crystal  space group  method  result
Sn12Ni4La  Im-3, No. 204  DFT-r2SCAN  ratio of absorption cross-section to particle volume for a small sphere suspended in water at wavelengths of 400 to 700 nm 10 μm²/μm³; ratio of absorption cross-section to particle volume for a small sphere suspended in water at wavelengths of 700 to 1350 nm 3.4 μm²/μm³
BiTaTi2  P4/mmm, No. 123  DFT-r2SCAN  electric field gradient (EFG) V_zz at titanium nuclei -2.02 ×10²¹ V/m²; Ti quadrupolar asymmetry parameter η_Q 0.00; abs(C_Q) for Ti 12.1 MHz; frequency of the uppermost Ti NQR line 2.59 MHz; electric field gradient (EFG) V_zz at tantalum nuclei 31.4 ×10²¹ V/m²; Ta quadrupolar asymmetry parameter η_Q 0.00
Sn3Ga4MgBa2  P-4m2, No. 115  DFT-r2SCAN  minimum gallium–tin bond distance d_min 2.73 Å; minimum magnesium–gallium bond distance d_min 2.84 Å; minimum barium–gallium bond distance d_min 3.64 Å
Ga2AuCu5  I4/mmm, No. 139  DFT-r2SCAN  real permittivity ε′ at 633 nm -12; Im(ε) at 633 nm 14
Li2AgNpS4  P2/m  DFT-r2SCAN  formation energy per atom -1.3 eV atom⁻¹
CuTc3Ce2  C2/m, No. 12  DFT-r2SCAN  imaginary part of the dielectric constant due to interband transitions at 3 eV 22; imaginary part of the dielectric constant due to interband transitions at 5 eV 9.8
MoRb3H7  Fmm2, No. 42  DFT-r2SCAN  hole effective mass along [010] 21 m_e; m_h* (∥ a) 22 m_e
CuAgBaS2  Cmme, No. 67  DFT-r2SCAN  bulk modulus 56 GPa
Zn3SrSb3  P63/m, No. 176  r2SCAN+rVV10  abs(C_Q) for Zn 5.75 MHz; frequency of the uppermost Zn NQR line 1.72 MHz; electric field gradient (EFG) V_zz at antimony nuclei 8.57 ×10²¹ V/m²; Sb quadrupolar asymmetry parameter η_Q 0.30; abs(C_Q) for Sb 113 MHz; frequency of the uppermost Sb NQR line 33.2 MHz
Ru4YP2  P42/mnm, No. 136  DFT-r2SCAN  density of states at the Fermi energy 0.76 per eV per atom
CuIrCaSi2  I-4m2, No. 119  DFT-r2SCAN  spectral position of the reflectivity minimum 440 nm; reflectivity at the dip 31 %
C8H18Cl2N2PtS2  P-1, No. 2  r2SCAN+rVV10  Bader partial charge averaged over N sites -1.22 e; Bader partial charge averaged over H sites 0.10 e; Bader partial charge averaged over Pt sites 0.72 e; Bader partial charge averaged over C sites 0.10 e; Bader partial charge averaged over S sites 0.14 e; Bader partial charge averaged over Cl sites -0.57 e
Co2Pd9Cu  P4/mmm  DFT-r2SCAN  μ_0M 0.48 T; spin polarisation P(E_F) -45 %
La2YCBi  P4/mmm, No. 123  r2SCAN+rVV10  CIE 1976 lightness 60; a* 6; yellowness (b*) -10; CIELAB chroma C* 12
NiMn3Mo2  P63/mmc, No. 194  DFT-r2SCAN  electron occupation of the 4d subshell per molybdenum atom 5.4; E_F-referenced center of mass of the occupied Mo 4d partial DOS -2.30 eV; electron occupation of the 3d subshell per manganese atom 5.7; E_F-referenced center of mass of the occupied Mn 3d partial DOS -3.01 eV; electron occupation of the 3d subshell per nickel atom 8.8; E_F-referenced center of mass of the occupied Ni 3d partial DOS -2.44 eV
Zr2At3Br3  P-62m  r2SCAN+rVV10  average volume of zirconium atoms by Bader partitioning 15.1 Å3; average volume of astatine atoms by Bader partitioning 49.2 Å3; average volume of bromine atoms by Bader partitioning 38.9 Å3
NH10Fe3S2O14  C2, No. 5  r2SCAN+U+rVV10  minimum hydrogen–oxygen bond distance d_min 0.98 Å; minimum nitrogen–hydrogen bond distance d_min 1.02 Å; minimum sulfur–oxygen bond distance d_min 1.47 Å; minimum iron–oxygen bond distance d_min 1.97 Å
CrCaGe2O6  P21/c, No. 14  r2SCAN+U  energy separation to the next valence band of the same spin 0.00 eV
Zn2Cu4MnTi  P4/mmm, No. 123  DFT-r2SCAN  theoretical energy gap 0.0 eV
Al2MnV3  P4mm, No. 99  DFT-r2SCAN  μ_0M 0.062 T; spin polarisation P(E_F) 32 %
In7Ir2Y  I4/mmm, No. 139  DFT-r2SCAN  formation energy per atom -0.4 eV atom⁻¹
IrRu2ScC  P4/mmm, No. 123  DFT-r2SCAN  elastic stiffness constant C11 508 GPa; elastic stiffness constant C12 126 GPa; elastic stiffness constant C13 137 GPa; elastic stiffness constant C33 559 GPa; elastic stiffness constant C44 138 GPa; elastic stiffness constant C66 136 GPa
TlMnF4·H2O  C2/c, No. 15  r2SCAN+U  electron occupation of the 2p subshell per oxygen atom 5.0; mean energy of the filled oxygen 2p states measured from the valence band edge -4.38 eV; electron occupation of the 1s subshell per hydrogen atom 0.3; mean energy of the filled hydrogen 1s states measured from the valence band edge -7.44 eV; electron occupation of the 2p subshell per fluorine atom 5.6; mean energy of the filled fluorine 2p states measured from the valence band edge -3.77 eV
Rb3NaCr2Cl9  P-3m1  r2SCAN+U+rVV10  effective density of states for holes at T = 300 K 5.5e+19 cm^-3; energy separation to the next valence band of the same spin 1.58 eV; magnitude of the VBM offset between spin channels 2.00 eV